Calculated properties

molybdenum ditelluride (No. 187), 2D form, 3 ML by DFT-LDA => cleavage energy E$_{cl}$ 0.18 J m⁻²
1T-titanium disulfide (No. 164), 2D form, 1-layer slab by DFT-LDA => cleavage energy E$_{cl}$ 0.40 J m⁻²
ordered BiSbS$_{1.5}$Te$_{1.5}$ (No. 10), 2D form, 3 ML by rVV10 => cleavage energy E$_{cl}$ 0.38 J m⁻²
Sb4STe5 (Cm), sheet, 3 layers by SevenNet-0+D3(BJ) (machine-learned potential) => cleavage energy E$_{cl}$ 0.42 J m⁻²
ScAlCl6 (R3), sheet, 2 layers by PET-OMat-S+D3(BJ) (machine-learned potential) => cleavage energy E$_{cl}$ 0.19 J m⁻²
SnPtS3Se (Cm), sheet, 1 layer by r²SCAN+D3(BJ) => cleavage energy E$_{cl}$ 0.34 J m⁻²
ordered Hf$_{0.75}$Ti$_{0.25}$S$_{2}$ (No. 166), 2D form, 2 ML by PET-OMat-S+D3(BJ) (machine-learned potential) => cleavage energy E$_{cl}$ 0.40 J m⁻²
WMoS3Se (Pmc21), sheet, 3 layers by HSE06+D3 => cleavage energy E$_{cl}$ 0.39 J m⁻²
La$_{2}$GeI$_{2}$ (No. 166), 2D form, 3 ML by r²SCAN+D3(BJ)-ATM => cleavage energy E$_{cl}$ 0.18 J m⁻²
TeAsCl (P3m1), sheet, 1 layer by rVV10 => cleavage energy E$_{cl}$ 0.49 J m⁻²
Ge$_{6}$SnSe$_{8}$ (No. 148), 2D form, 1-layer slab by r²SCAN+rVV10 => cleavage energy E$_{cl}$ 0.29 J m⁻²
Zr$_{3}$TaSe$_{8}$ (No. 166), 2D form, 2 ML by r²SCAN+D3(BJ) => cleavage energy E$_{cl}$ 0.36 J m⁻²
TaMoSe$_{4}$ (No. 51), 2D form, 2 ML by r²SCAN+D3(BJ) => cleavage energy E$_{cl}$ 0.49 J m⁻²
UB2O6 (C2), sheet, 1 layer by r²SCAN+D3(BJ) => cleavage energy E$_{cl}$ 0.37 J m⁻²
Nb2WS6 (C2/m), sheet, 1 layer by rVV10 => cleavage energy E$_{cl}$ 0.47 J m⁻²
Zr$_{3}$S$_{5}$Te (No. 157), 2D form, 2 ML by PET-MAD-S 1.6+D3(BJ) (machine-learned potential) => cleavage energy E$_{cl}$ 0.35 J m⁻²